Calculated properties

When an O atom (bonded to 2 In and 1 Ga; 3.93 Å from the defect) at interstitial H (charge -1; as H on metal; nearest metals Zn at 1.7 Å, In at 1.9 Å, Zn at 2.7 Å, In at 2.9 Å and Ga at 3.3 Å) in amorphous InGaZnO4 is calculated with LAK on r²SCAN geometries (remark: such values missed their lab check; a learned potential made the glass; usually not the lowest form at this charge; includes a lasting rearrangement of the glass), the quadrupole coupling C_Q of ¹⁷O is 5.38 MHz.
When the gas-phase reaction SbMe3 + HF → SbMe2F + CH4 is calculated with transition-state theory on PBE0-D3(BJ) (remark: not checked against measurements; the barrier from the reactants' complex may be much higher), the log10 of the rate per molecule in s⁻¹ under 100 Pa of the co-reactant (200 °C) is -10.1, the log10 of the rate per molecule in s⁻¹ under 100 Pa of the co-reactant (300 °C) is -7.8 and the log10 of the rate per molecule in s⁻¹ under 100 Pa of the co-reactant (400 °C) is -6.1.
We ran r²SCAN+rVV10//rev-vdW-DF2 on C6H6 adsorbed on the Cu(111) surface (remark: the same calculation in rev-vdW-DF2 missed its lab check on binding energies) and found that its harmonic free energy of adsorption at 10 Pa (200 °C) is 0.28 eV, its harmonic free energy of adsorption at 10 Pa (300 °C) is 0.49 eV and its harmonic free energy of adsorption at 10 Pa (400 °C) is 0.71 eV.
We ran r2SCAN on a free-standing 0.6 nm diameter [110] nanowire of TiAl (P4/mmm) (indices of the four-atom cell, 5 atoms per repeat, as Al3Ti2, 300 K, current along the wire) (remark: not checked against measurements; magnetic here, unlike the bulk, perhaps spuriously; another spin state competes) and found that its ballistic conductance is 2.57 G₀, its ballistic conductance per cross-sectional area is 0.696 ×10¹⁵ S/m², its ratio to the bulk's ballistic conductance per area is 0.828, its ratio to the bulk's conductivity (at the same constant relaxation time) is 0.722 and its share of the ballistic conductance in the majority spin channel is 58 %.